With transition-state theory on RPBE//r2SCAN+rVV10, we obtain for the reaction O-WCl4* + H2S → O-WCl3(SH)* + HCl (co-reactant's ligand exchange; following O-H* + WCl5 → O-WCl4* + HCl; the grafted W is bonded to one O and one OH of the surface) on silanol-terminated SiO$_2$(101) in the α-cristobalite structure, α$_{OH}$ = 4.9 OH/nm² (single silanols only) (surface supercell of 1.63 nm²) (remark: r2SCAN+rVV10 missed its lab check on barriers; the saddle may be that of another motion) a log10 of the rate constant of crossing the barrier in s⁻¹ (from the adsorbed state, 300 °C) of 7.3 and a log10 of the rate constant of crossing the barrier in s⁻¹ (from the adsorbed state, 400 °C) of 8.2.